Computed values

barium strontium indium antimonide (BaSr₂In₂Sb₄) (space group C2/m); r²SCAN+rVV10; states at the Fermi level 0.084 per eV per atom
intermetallic Pd₅Au₂Bi (space group I4/mmm); r2SCAN meta-GGA; states at the Fermi level 0.51 per eV per atom
intermetallic YSc₇ (space group Fm3̄m); r2SCAN meta-GGA; states at the Fermi level 1.08 per eV per atom
intermetallic Cr₄RuRh (space group F4̄3m); r2SCAN meta-GGA; states at the Fermi level 0.72 per eV per atom
intermetallic Sc₃Zr₂ (space group C2/m); r2SCAN meta-GGA; states at the Fermi level 0.82 per eV per atom
intermetallic MgIn₂Ga₂ (space group P4/mbm); r2SCAN meta-GGA; states at the Fermi level 0.42 per eV per atom
intermetallic Sc₃HfZn₂ (space group P4/mmm); r2SCAN meta-GGA; states at the Fermi level 0.86 per eV per atom
vanadium tin carbide (V₃SnC) (space group Cmcm); r2SCAN meta-GGA; states at the Fermi level 0.39 per eV per atom
ScIrPtGa (space group Pmmm); r2SCAN meta-GGA; states at the Fermi level 0.40 per eV per atom
rubidium beryllium titanium selenide (RbBeTiSe₃) (space group P2₁/m); r²SCAN+rVV10; states at the Fermi level 0.17 per eV per atom
intermetallic Y₂IrPd (space group Fm3̄m); r2SCAN meta-GGA; states at the Fermi level 0.46 per eV per atom
intermetallic LuCu₄Al₈ (space group I4/mmm); r2SCAN meta-GGA; states at the Fermi level 0.26 per eV per atom